DFT results

single Co adatom on Au-substituted Ta(110) (Au in 1/4 of the top layer); r²SCAN+rVV10 (remark: this method missed its lab check on metal adatoms; the added element's arrangement is assumed); adsorption energy from the free atom (negative if bound) -4.393 eV
single adatom of Ru on a one-layer-thick MoSe2 sheet; DFT (PBEsol) (remark: the same calculation in r2SCAN+rVV10 missed its lab check on metal adatoms); adsorption energy from the free atom (negative if bound) -3.344 eV
a single Ag adatom on Mo(100); RPBE (remark: the same calculation in r2SCAN+rVV10 missed its lab check on metal adatoms); adsorption energy from the free atom (negative if bound) -2.432 eV
a single Sb adatom on Rh(110); DFT (PBEsol) (remark: not checked against measurements); adsorption energy from the free atom (negative if bound) -5.777 eV
single Hf adatom on bare CoSi2(111), ending in a Si-Co-Si trilayer; rev-vdW-DF2 (remark: the same calculation in r2SCAN+rVV10 missed its lab check on metal adatoms); adsorption energy from the free atom (negative if bound) -7.272 eV
Na/Au(100) (single adatom); RPBE (remark: the same calculation in r2SCAN+rVV10 missed its lab check on metal adatoms); adsorption energy from the free atom (negative if bound) -2.130 eV
single aluminum adatom on tungsten (110) subjected to 1.5% in-plane biaxial compression; DFT (PBEsol) (remark: the same calculation in r2SCAN+rVV10 missed its lab check on metal adatoms); adsorption energy from the free atom (negative if bound) -4.219 eV
a single W adatom on two layers of pseudomorphic Re on Ru(0001); DFT (PBEsol) (remark: the same calculation in r2SCAN+rVV10 missed its lab check on metal adatoms; the added element's arrangement is assumed); adsorption energy from the free atom (negative if bound) -7.096 eV
a single Ge adatom on Cu(110); RPBE (remark: not checked against measurements); adsorption energy from the free atom (negative if bound) -3.877 eV